Computed values

Q: What does optPBE-vdW give for Cs2TeCl4I2 in I4/mmm?
A: The harmonic mean of the directional hole effective masses is 1.792 m_e.

Q: What does PBEsol give for Be4ZnCd3S2Te6 in Fmm2?
A: The harmonic mean of the directional hole effective masses is 0.269 m_e and the Be2Cd2STe3–Be2Zn2STe3 mixing energy (Pmm2 endmembers as reference) is 2.012 meV atom⁻¹.

Q: What does r2SCAN+D3(BJ) give for AlB3N2P2 in Cm (remark: doubtful)?
A: The harmonic mean of the directional hole effective masses is 0.606 m_e.

Task: estimate the r2SCAN+D3(BJ) result for Ga2SeS in Pm.
Answer: harmonic mean of the directional hole effective masses 0.405 m_e

Task: estimate the r2SCAN result for FrLiZnSe2 in I-4m2.
Answer: harmonic mean of the directional hole effective masses 0.578 m_e

Q: What does HSE06 give for Ga3AlAs4 in Fmm2?
A: The harmonic mean of the directional hole effective masses is 0.166 m_e.

Task: estimate the PBEsol result for SnSeO5 in C2/c (remark: doubtful).
Answer: harmonic mean of the directional hole effective masses 2.800 m_e

Task: estimate the r2SCAN result for Sr5N2Se2 in C2/m.
Answer: harmonic mean of the directional hole effective masses 1.679 m_e